DFT results

With DFT (PBEsol), we obtain for ZrO₂ (polar orthorhombic, No. 29) doped with Sr and Nb on 3.12% and 6.25% of the cation sites respectively (zero external stress, random alloy modelled by one Zr₂₉Nb₂SrO₆₄ SQS) (remark: not checked against measurements) a direction-averaged optical permittivity of 5.59.

With hybrid DFT (HSE06), we obtain for monoclinic (P21/c) HfO2 with Y on 12.5% of the cation sites and Mo on 6.25% of the cation sites (stress-free, one quasi-random Hf26Y4Mo2O64 cell) (remark: not checked against measurements) a direction-averaged optical permittivity of 4.37.

With hybrid DFT (HSE06), we obtain for polar Pca2₁ Hf₀.₂₅Zr₀.₇₅O₂ containing Y on 6.25% of cation sites together with compensating O-site vacancies on 1.56% of O sites (zero external stress, random alloy modelled by one Zr₂₃Hf₇Y₂O₆₃ SQS) (remark: not checked against measurements) a direction-averaged optical permittivity of 4.55.

With hybrid DFT (HSE06), we obtain for cation–anion co-doped tetragonal HfO₂ (P42/nmc) with La on 12.5% of cation sites and F on 6.25% of anion sites (zero external stress, random alloy modelled by one Hf₂₈La₄O₆₀F₄ SQS) (remark: not checked against measurements; the tetragonal cell is distorted, and is tetragonal only on average) a direction-averaged optical permittivity of 4.29.

Calculations on monoclinic (P21/c) ZrO₂ with S on 1.56% of the anion sites (σ = 0, Zr₃₂O₆₃S supercell) with DFT-LDA (remark: not checked against measurements) yield a direction-averaged optical permittivity of 5.46.

Calculations on calcium-doped Hf₀.₇₅Zr₀.₂₅O₂, monoclinic P21/c polymorph, 3.12% cation-site substitution, 1.56% of O sites vacant as compensation (zero external stress, random alloy modelled by one Hf₂₃Zr₈CaO₆₃ SQS) with r²SCAN+rVV10 (remark: not checked against measurements) yield a direction-averaged optical permittivity of 4.60.

With hybrid DFT (HSE06), we obtain for Sc/Mo co-substituted ZrO₂ (monoclinic, P21/c) with cation fractions of 12.5% and 6.25%, respectively (zero external stress, random alloy modelled by one Zr₂₆Sc₄Mo₂O₆₄ SQS) (remark: not checked against measurements) a direction-averaged optical permittivity of 4.63.

Calculations on tetragonal (P42/nmc) Hf0.5Zr0.5O2 with N on 3.12% of the anion sites and compensating vacancies on 1.56% of the O sites (clamped to the polar phase's (111) plane at +2% biaxial strain, in its own lowest orientation, one quasi-random Hf16Zr16O61N2 cell) with DFT (PBEsol) (remark: not checked against measurements; the tetragonal cell is distorted, and is tetragonal only on average) yield a direction-averaged optical permittivity of 5.41.

With DFT (r2SCAN), we obtain for ZrO₂ (polar orthorhombic, No. 29) doped with Mg and W on 6.25% and 6.25% of the cation sites respectively (zero external stress, random alloy modelled by one Zr₂₈Mg₂W₂O₆₄ SQS) (remark: not checked against measurements) a direction-averaged optical permittivity of 5.05.

Calculations on V,N-codoped monoclinic ZrO₂ (P21/c) with V on 3.12% of cation sites and N on 1.56% of anion sites (zero external stress, random alloy modelled by one Zr₃₁VO₆₃N SQS) with DFT (r2SCAN) (remark: not checked against measurements) yield a direction-averaged optical permittivity of 4.95.

Calculations on tetragonal (P42/nmc) ZrO2 with Ho on 12.5% of the cation sites and compensating vacancies on 3.12% of the O sites (stress-free, one quasi-random Zr28Ho4O62 cell) with DFT-LDA (remark: not checked against measurements) yield a direction-averaged optical permittivity of 5.42.

With DFT-LDA, we obtain for polar orthorhombic (Pca21) ZrO2 with Y on 3.12% of the cation sites and Cl on 1.56% of the anion sites (stress-free, one quasi-random Zr31YO63Cl cell) (remark: not checked against measurements) a direction-averaged optical permittivity of 5.50.